Crystal	Space group	System	Method	E$_{vac}$ − E$_{F}$ [eV]
Ba3MoN3	P63/m	(10-11) surface, ending in Ba over Ba and N	r²SCAN+rVV10	2.2
In$_{3}$Rh$_{2}$Y$_{2}$ (0 1 0) surface	C2/m, No. 12	In3Rh2Y2 termination above In3Rh2Y2	r²SCAN	4.0
MnV5O12	C2	(001) surface, ending in half a plane of O over O and MnV2O2	r²SCAN	5.0
InAu$_{2}$Y$_{2}$ (1 1 0) surface	P4/mbm, No. 127	2 In termination above Y	r²SCAN	4.3
MnV4Se8	F-43m	(111) surface, ending in Mn over Se	r²SCAN	5.8
SrRhPdBi2	P21/m	(001) surface, ending in Pd over 2 Bi	r²SCAN+rVV10	4.3
CuAuSn	I4/mmm	(101) surface, ending in half a plane of Cu over Sn	r²SCAN	4.4
GaMg$_{5}$La$_{6}$ (0 0 1) surface	Cmmm, No. 65	3 La termination above Mg$_{2}$Ga	r²SCAN	2.8
CuPtSr$_{2}$P$_{2}$ (0001) surface	P$\bar{6}$m2, No. 187	half a layer of Sr termination above PtP	r²SCAN	2.0
Pt$_{4}$La$_{3}$ (14$\bar{5}$0) surface	R$\bar{3}$, No. 148	Pt termination above La	r²SCAN	3.0
Ti2WO6	P-31m	(10-11) surface, ending in O over O and Ti	r²SCAN	4.2
NdRh3C(1 1 1)	Pm-3m	outermost layer a half-occupied layer of C, subsurface NdRh3	r²SCAN	4.1
BaBi2	P21/m	(001) surface, ending in Bi over Ba	r²SCAN+rVV10	3.2
CuGeAsSe (0001) surface	R3m, No. 160	Cu termination above Se	r²SCAN	3.9
Al$_{3}$RhLa$_{2}$ (10$\bar{1}$0) surface	P6$_{3}$/mmc, No. 194	2 La termination above Al	r²SCAN	2.7
Nb$_{2}$LaN$_{3}$ (0 1 0) surface	Immm, No. 71	Nb2LaN3 termination above Nb2LaN3	r²SCAN	2.6
GaPdHf (0001) surface	P$\bar{6}$2c, No. 190	Pd termination above 3 Ga	r²SCAN	4.4
NbO$_{2}$ (1 0 1) surface	I4$_{1}$/amd, No. 141	O termination above NbO	r²SCAN	4.1
ZnRhSm (0 0 1) surface	Pnma, No. 62	Zn termination above Rh	r²SCAN	3.9
Pt$_{2}$LaSi$_{2}$ (0 0 1) surface	P4/nmm, No. 129	half a layer of La termination above Si	r²SCAN	2.0
inverse Heusler GaCoFe$_{2}$ (1 0 0) surface	-	FeCo termination above FeGa	r²SCAN	3.8
1T-VS2	P-3m1	(0001) surface, ending in S over V	r²SCAN+rVV10	5.8
VAs$_{2}$ (0 0 1) surface	C2/m, No. 12	As termination above V	r²SCAN	5.1
D022 Ga$_{3}$Nb (1 0 1) surface	-	Ga termination above Ga and Nb	r²SCAN	4.2
In$_{4}$AgMg$_{5}$ (1 0 0) surface	P4/mmm, No. 123	AgIn$_{4}$ termination above 5 Mg	r²SCAN	4.0
Co$_{2}$LuGe$_{2}$ (1 0 3) surface	I4/mmm, No. 139	Co termination above Ge	r²SCAN	4.4
Zr$_{3}$Ge (0 0 1) surface	P4$_{2}$/n, No. 86	Zr (out of ZrGe) termination above Ge (out of ZrGe), Zr, Zr, Zr, Zr, ZrGe, ZrGe and Zr	r²SCAN	3.8
FeHfSi (1 0 0) surface	Pnma, No. 62	Hf termination above half a layer of Hf and Fe	r²SCAN	3.4
Ga$_{4}$Sm$_{9}$ (1 0 0) surface	I4/m, No. 87	Sm termination above SmGa	r²SCAN	3.3
Sn$_{2}$Mn$_{3}$Ge (0001) surface	P6/mmm, No. 191	2 Sn termination above Mn$_{3}$Ge	r²SCAN	4.5
CoMgLa$_{2}$ (1 0 0) surface	C2/m, No. 12	half a layer of Mg termination above Mg	r²SCAN	3.5
Cr$_{4}$GeTe$_{8}$ (1 0 0) surface	F$\bar{4}$3m, No. 216	2 Te termination above Cr$_{2}$Te$_{2}$	r²SCAN+rVV10	5.0